Simulation summary

the aqueous half-reaction [As(HPO4)(OH)4]⁻ + 2 e⁻ ⇌ [AsO(PO4)(OH)]³⁻ + 2 H2O (ligand, in any protonation state: phosphate) was studied in PBE0-D3(BJ)/SMD//B3LYP-D4 with no outer waters and a literature proton hydration energy (remark: the same calculation in ωB97M-V/SMD missed its lab check; the method's mean absolute error on like measurements is 0.38 V), where its standard electrode potential vs SHE equals -0.26 V. Within DFT-r2SCAN, a Re atom occupying an Al lattice site in wurtzite aluminium nitride [P6_3mc] (net magnetization 1 μB (q = +1), 0 μB (q = 0)) (remark: such energies were too low in their lab check) is found to have a vertical emission energy for radiative capture of an electron by the defect in charge state +1 of 1.49 eV, a vertical absorption energy for exciting an electron from the defect at charge 0 to the conduction band of 2.89 eV, an Eem^vert (h⁺ capture, initial q = 0) of 2.01 eV and an optical ionization energy (vertical) for hole detrapping from charge +1 of 3.41 eV. Within r²SCAN with HSE06 band edges, a Ti atom occupying an Al lattice site in ordered In0.25Al0.75As [P-43m] (ordered alloy) (remark: this method missed its lab check) is found to have a most positive stable charge state of 1 e and a lowest stable net charge of -1 e. Within r²SCAN on HSE06 geometries, a Cu atom occupying a Ge lattice site in argutite (germanium oxide) (charge +1, spin 2, about C2v symmetry, nucleus: O with 1 Cu at 1.98 Å and 2 Ge at 1.98 to 2.04 Å, 1.98 Å from the atom with the most spin, mean of 2 alike) (remark: not a gapped ground state in this method) is found to have an eQV_zz/h at the ¹⁷O nucleus of -5.31 MHz and a N↑ − N↓ in the atom's Voronoi cell of 0.736 electrons. the aqueous reaction C6H5F3Si (SMILES F[Si](F)(F)c1ccccc1) + H2O → SiF3(OH) + C6H6 (SMILES c1ccccc1) (undissociated molecules at 1 mol/L in pure water, no explicit solvent) was studied in ωB97M-V/C-PCM//B3LYP-D4 (remark: checked against only a few measurements), where its ΔrG(25 °C) equals -105.0 kJ/mol. Within DFT-HSE06, a P atom occupying a Mg lattice site in ordered Mg0.5Zn0.5Se [P-4m2] (ordered alloy) (remark: the host's gap may be too narrow) is found to have a donor level (0/+1) above Ev of 1.80 eV, a donor level (0/+1) below Ec of 1.14 eV, an acceptor level (−1/0) above Ev of 2.36 eV and an acceptor level (−1/0) below Ec of 0.58 eV. Within optB86b-vdW on r²SCAN geometries, Ge migration by the vacancy mechanism in Nb4N3 [I4/mmm] (on Nb's site, paired with a vacancy of Nb) (remark: the same calculation in r2SCAN missed its lab check) is found to have a Q at fixed vacancy concentration of 3.07 eV. polar orthorhombic (Pca21) ZrO2 with Nd on 6.25% of the cation sites and compensating vacancies on 1.56% of the O sites ((111) thin film, +2% epitaxial strain, one Zr30Nd2O63 SQS supercell, lowest unconstrained path found for ferroelectric switching of 32 f.u.) was studied in r²SCAN+rVV10 (remark: not checked against measurements; the saddle is unconfirmed; its saddle is one of uniform reversal), where its energy barrier to polarisation reversal, ΔEb equals 25.0 meV per formula unit. Within DFT-r2SCAN, the recoil ejection of SiO from the surface of Si0.5Ge0.5(100)-(2 × 1) with singly H-capped dimer atoms and 6.5 × 10¹⁴ cm⁻² of added O (kick along the outward normal to the group SiO as a whole with ligands that it shared with its neighbours, which has 2 Si-Si, 1 Si-Ge and 1 O-Si bonds to the surface and whose Si lies 3.56 Å below the highest atom, 1.22 nm² cell at 0 K) (remark: Bader's method divides the host's own bonds unreliably) is found to have an atoms-in-molecules (AIM) charge on the kicked Si before the impulse of 0.92 e, a mean Bader charge on the bonded Ge neighbors before the kick of 0.76 e and a mean Bader charge on the bonded Si neighbors before the kick of 0.97 e. A C atom (in C2H6N; bonded to 3 H and N; one of 2 alike) of the adsorbed product of the step Ti(NMe2)4 → Ti(NMe2)3* + NMe2* on bare (110)-oriented tantalum surface (θ = 0.81 nm⁻²) was studied in r²SCAN+rVV10 (remark: the product may have lower forms), where its bond length d(C-H) equals 1.10 Å, its bond length d(C-N) equals 1.48 Å and its z − z(top heavy atom of the adsorbate-free surface) equals 2.8 Å. Within DFT-r2SCAN, an O atom (bonded to 3 In; 2.77 Å from the defect) at an O vacancy holding two H (charge 0; as two H on metals; the missing O was bonded to 2 In and 2 Ga; nearest metals Ga at 2.2 Å, Ga at 2.2 Å, In at 2.3 Å, In at 2.8 Å and In at 3.4 Å) in In-Ga-O in the amorphous phase (In:Ga at. ratio 1:1) (remark: not checked against measurements; a learned potential made the glass; with the core hole its sign may differ) is found to have an O 1s XPS binding energy shift (initial-state approximation) referenced to the mean of all O sites in the defect-free film of -0.42 eV and a defect-induced initial-state shift in the O 1s binding energy of the same atom of -0.23 eV. The La–Y complex (La_Zr–Y_Hf) in ordered Hf0.5Zr0.5O2 [Pc] (polar orthorhombic phase, Hf and Zr in alternate (001) planes, charge -1, spin 1/2, about C1 symmetry, nucleus: Y with 7 O at 2.19 to 2.31 Å, part of the defect, 4.5 Å from the atom with the most spin) was studied in DD-PBE0 on HSE06 geometries (remark: this charge is never the stable one), where its N↑ − N↓ in the atom's Voronoi cell equals 0.000 electrons. Sb on Ge's site next to interstitial F in diamond-cubic Ge [Fd-3m] (in its lowest form at each charge) was studied in DD-r²SCAN, where its algebraically smallest eigenvalue of Pij, the elastic dipole tensor, in the 0 charge state (positive if the crystal expands) equals 7.7 eV, its intermediate eigenvalue of the elastic dipole tensor in charge state 0 (positive for lattice expansion) equals 8.0 eV and its highest principal component of the elastic dipole tensor, P_max (charge state 0, positive for expansion of the host) equals 8.0 eV. an antiparallel bilayer of CdI2-type ZnCl2 on GaS in AbbA BaC stacking (stacking written from the bottom layer up, anion sites capitalized, lattice mismatch fully accommodated by strain) was studied in HSE06 on r²SCAN+rVV10 geometries (remark: not checked against measurements), where its VB maximum position w.r.t. the vacuum above the slab (at 0.27 of the Γ→K segment) equals -6.744 eV, its layer 1 character of the valence-band maximum (bottom layer = 1) equals 97 %, its layer 2 character of the valence-band maximum (bottom layer = 1) equals 3 %, its energy of the conduction band bottom at M with the top-side vacuum level set to zero equals -3.469 eV, its projected weight of the lowest-energy conduction band state on layer 1 from the bottom equals 99 % and its projected weight of the lowest-energy conduction band state on layer 2 from the bottom equals 1 %. GaN in the flat-layer P6_3/mmc-type hexagonal structure (planarity imposed), with Zn on 16.7% and Ti on 16.7% of cation sites (epitaxial constraint: wurtzite-phase (0001), biaxial strain +2%, single quasirandom configuration, Ga32Zn8Ti8N48) was studied in r²SCAN+rVV10, where its average Bader charge of Ga equals 1.70 e, its average Bader charge of Zn equals 1.14 e, its average Bader charge of Ti equals 2.05 e and its average Bader charge of N equals -1.66 e. Within HSE06 ΔSCF on r²SCAN+rVV10 geometries, an O atom (in HO2; bonded to H and O; accepting an H bond from O, donating an H bond to N) of the adsorbed product of the step NH2* + H2O2 → OOH* + NH3 on amorphous Si2N2O with 1.7 NH2, 3.4 OH and 3.4 NH per nm² (coverage 0.85 per nm²) (remark: its lab check passed, but had no case like this; one small patch, and a learned potential made the glass; the surface is metastable, as it has a lower form; the product may have lower forms; less sure, as electrons probably drifted into a level that the hole pulls down) is found to have a binding energy Eb of the oxygen 1s level with respect to the vacuum level of the surface without adsorbates (calibrated to one measured line) of 538.74 eV and an O 1s CLS relative to the substrate component of 2.42 eV. an isolated Rh atom dissolved in a-SiO2 (OH:Si = 1:6) (defect charge 0, energetically preferred site of each cell, arithmetic mean over cells) was studied in DFT-r2SCAN (remark: the glass is a bond-switching model), where its QTAIM charge of Rh equals 0.70 e and its net magnetic moment (spin) equals 1 μB. a shorted capacitor of tetragonal (P4mm) KNbO3 (001) between SrO-ended SrNbO3(001) electrodes (17 cation planes thick, ending in NbO2, cubic perovskite SrNbO3 strained to fit the film, started as one domain, polarity named as it started) was studied in r²SCAN+rVV10 (remark: not checked against measurements; the film split into two opposed domains, so its polarization and field are only means; carriers spilled into the film in r2SCAN+rVV10, so barriers and fields reflect a pinned band edge, not the interface), where its polarization perpendicular to the film for the geometry of its central layers, taken at zero electric field equals 12.5 μC/cm². Within DFT-HSE06, a Fe atom occupying a Si lattice site in 3C-carborundum [F-43m] (3C polytype, charge +2, spin 1, about Td symmetry, nucleus: Fe with 4 C at 1.91 Å, part of the defect and with the most spin) (remark: may be spin-contaminated) is found to have a N↑ − N↓ in the atom's Voronoi cell of 2.833 electrons, an integrated s spin density inside the atomic PAW sphere of 0.023 electrons, a p-orbital spin population in the atom's PAW sphere of -0.027 electrons and a d-projected spin magnetization within the atom's PAW sphere of 2.744 electrons. Ni(CO)4(a) → Ni(CO)3(a) + CO(a) on Si-terminated NiSi2(111) with 5.2 adsorbed CO per nm² (supercell area of 1.15 nm²) was studied in harmonic transition-state theory on rev-vdW-DF2 (remark: this method missed its lab check on clean surfaces' barriers; the surface itself rearranges; any barrier to entering the layer is left out; may be too fast, as any rise to the separated fragments isn't counted), where its log₁₀ of the reaction probability per gas-surface collision at 300 °C, without blocking by the layer equals -4.7. a bilayer of GaSe-type GaInS2 (S-Ga-In-S from the bottom) on HfSe2 with its upper layer shifted 7/12 of the cell's long diagonal from AbC CaaC stacking (bottom-up site labels, anion sites upper case, layers lattice-matched by strain, AbC AbbA located at 1/3) was studied in r²SCAN+rVV10 (remark: not checked against measurements), where its energy relative to AbC AbbA stacking equals 19.61 meV per unit cell, its perpendicular distance between facing atomic planes of neighbouring layers equals 3.257 Å and its potential step (top vacuum minus bottom vacuum) equals -380.9 mV. An ordered monolayer of the thiol C7H8S (R-SH → RS* + ½ H2, R = benzyl) on bare Pt(111) (3.75 molecules per nm², 1 per cell) was studied in optB88-vdW on rev-vdW-DF2 geometries (remark: not checked against measurements), where its ΔE_rxn per molecule (vs uncoated surface + gas, negative if favourable) equals -2.03 eV. Within PBEsol ΔSCF on HSE06 geometries, an O atom (bonded to 2 Al at 1.85 to 1.93 Å and 2 Ga at 2.09 to 2.23 Å; 2.7 Å from the defect's centre; 1.2 Å into the amorphous Al2O3 from the interface) at interstitial H (charge +1; 0.1 Å into the amorphous Al2O3 from the interface) in a stack of a-Al2O3/(-201) β-Ga2O3 heterostructure (remark: atoms' shifts narrowly missed their lab check; one small model of the interface; the glass has partly ordered) is found to have an EB(O 1s, with defect) − EB(O 1s, same atom without defect) of 0.62 eV, a ΔEB^initial(O 1s) vs. the same atom without the defect of 0.69 eV and an O 1s ΔBE, final-state part (with defect minus without, same atom) of -0.07 eV. Within HSE06 + transition-state theory with a kT/h prefactor, an O vacancy near the interface of amorphous Al2O3 on amorphous SiO2 (0.9 Å into the amorphous SiO2 from interface 1, total charge 0, reaction: Si-Si + HF → Si-F + H-Si) (remark: one path at one site in one model; not checked against measurements) is found to have a base-10 logarithm of the zero-point-corrected forward rate in s⁻¹ at 125 °C of -9.8, a base-10 logarithm of the zero-point-corrected forward rate in s⁻¹ at 400 °C of -0.3, a log10 of the ZPE-corrected reverse rate constant in s⁻¹ at 125 °C of -9.2 and a log10 of the ZPE-corrected reverse rate constant in s⁻¹ at 400 °C of 0.1. Within r²SCAN+rVV10, polar orthorhombic (Pca21) HfO2 with Tb on 18.8% of the cation sites and compensating vacancies on 4.69% of the O sites (unstressed, one Hf26Tb6O61 SQS, uniform polarization inversion, polar → tetragonal → reversed polar) (remark: not checked against measurements; the polar phase is strongly distorted; the tetragonal structure is distorted; the reversed state isn't stable) is found to have a kinetic barrier to reach the tetragonal polymorph of 16.0 meV per formula unit. The Si–vacancy complex (Si_As–V_As) in zinc-blende gallium(III) arsenide (charge state -1, total spin 1/2, approximate point group C1) was studied in r²SCAN on HSE06 geometries (remark: this charge is never the stable one), where its total arsenic spin population equals 0.35 electrons, its total gallium spin population equals 0.65 electrons and its total silicon spin population equals 0.00 electrons. A surface Ti atom (bonded to 5 O, and to I of the adsorbate; 0.6 Å below the adsorbate-free surface's top heavy atom) beside reacted SiH2I2 (split into H2ISi (on O and Ti) and I (on Ti)) on bare anatase TiO2(101) (coverage 0.86 per nm²) was studied in PBEsol ΔSCF on r²SCAN+rVV10 geometries (remark: its lab check passed, but had no case like this; its calibration, in a metal, may not carry over; other products may be lower; less sure for a transition metal in a compound), where its binding energy Eb of the titanium 2p3/2 level with respect to the vacuum level of the surface without adsorbates (calibrated to one measured line) equals 462.79 eV. an individual Co ad-atom on Co(0001) whose topmost layer has one in four atoms replaced by Cr was studied in r²SCAN+rVV10 (remark: not checked against measurements; the added element's arrangement is assumed), where its ΔE_hop, easy direction equals 0.709 eV. SiMe3(NMe2) adsorbed on bare tetragonal SrTiO3(001), TiO2-ended (coverage 0.83 per nm², reacted: split into SiC4H12N (on O and Ti) and CH3 (on Ti), 1 Si-C bond opened) was studied in rev-vdW-DF2//r²SCAN+rVV10 (remark: not checked against measurements; the real surface's reconstruction is left out; other products may be lower), where its adsorption energy of the reacted state relative to the gas-phase molecule (negative if exothermic) equals -1.31 eV. the protolytic elimination of HCl from MoO(OH)Cl3 + H2O to form MoO(OH)2Cl2 in the gas phase was studied in PBE0-D3(BJ)//ωB97X-D3(BJ) (remark: the same calculation in ωB97M-V missed its lab check on transition metals' reaction enthalpies), where its enthalpy change of the reaction at 298 K equals -0.9 kJ/mol. Within DFT-r2SCAN, cubic ZnS (F-43m) with Cl at 3.12% of the S positions and a dopant density of 8.0 × 10²⁰ /cm³ (periodic neutral impurities, r2SCAN lattice of the undoped host, spin-orbit coupling neglected) (remark: not checked against measurements) is found to have an Ω_cell × rms electron–dopant matrix element Mkk′ for k and k′ 0.58 Å⁻¹ apart at 1.17 eV from the band edge of 39 eV Å³. Ti interstitial migration in niobium subnitride (Nb2N) [P-31m] was studied in DFT-r2SCAN, where its net atomic charge of Ti from Bader analysis, lowest-energy state equals 0.48 e, its μ(Ti) in the lowest-energy state equals 0 μB, its defect-induced volume change upon relaxation, lowest-energy state equals 18.4 Å3, its nearest titanium-nitrogen separation in the lowest-energy state equals 2.22 Å and its nearest titanium-niobium separation in the lowest-energy state equals 2.30 Å.